AlCo3Sc2 (space group R-3m), neutral Co on the Al site (CoAl), supercell size: 24 atoms
functional: r2SCAN
remark: doubtful: the cells may be in different spin or electronic states, so their differences needn't come from the stated change
density of states N(E) averaged over approximately EF ± 0.4 eV: 0.757 states/eV per atom

InAuHf (space group Cmcm), (001) surface, 8.4 Å thick layer
functional: PET-OMAD-S (machine-learned potential)
surface energy σ: 1.32 J/m²